First-principles data

formula, space group, case, functional, electronic DOS in a window of about ±0.4 eV centered on the Fermi energy [states/eV per atom]
orthorhombic Au2CaGeSi, Fmm2, -, DFT-r2SCAN, 0.281
trigonal InSr2, P31m, "neutral In self-interstitial, 27-site supercell", HSEsol, 0.540
orthorhombic Ge3Nb5, Fmmm, "substitutional Be impurity at the Ge site (10-fold site), 1 in every 12 substituted", HSE12, 0.256
orthorhombic MgNiSn2, Cmmm, "substitutional Co impurity at the Ni site, 1 in every 9 substituted", DFT-PBEsol, 0.389
tetragonal IrRu5W2, I4/mmm, -, DFT-HSE06, 0.593
orthorhombic As3Ga5Te3, Pmm2, "substitutional Cd impurity at the Ga site (next to 3 As and 1 Te), 1 in every 15 substituted", PBEsol+D3(BJ), 0.114
δ-WN, P-6m2, -, DFT-HSE06, 0.427
monoclinic C3Hf8N2, C2/m, "neutral vacancy on the Hf sublattice (next to 2 C and 1 N), 26-site supercell", DFT-r2SCAN, 0.356
tetragonal GaNbZr, I4/mmm, "substitutional Cd impurity at the Ga site, 1 in every 10 substituted", r2SCAN+SOC, 0.763
Fe8RuSi15, I4mm, -, DFT-PBEsol, 0.457
AlC2Zr3 MAX phase, -, "substitutional Sb impurity at the Zr site (6-fold site), 1 in every 18 substituted", DFT-r2SCAN, 0.327
hexagonal C2GePTi4, P-6m2, "neutral vacancy on the C sublattice, 32-site supercell", DFT-HSE06, 0.330
hexagonal MoN6Nb2Zr3, P-6m2, "neutral vacancy on the Mo sublattice, 48-site supercell", SG4, 0.414
tetragonal LaMnP2Ru, I-4m2, -, TM, 0.713
TaVN, Cm, -, DFT-PBEsol, 0.521
rhombohedral AlGa2Rh4Y, R-3m, "neutral antisite Al on the Rh sublattice (14-fold site), 32-site supercell", r2SCAN+SOC, 0.392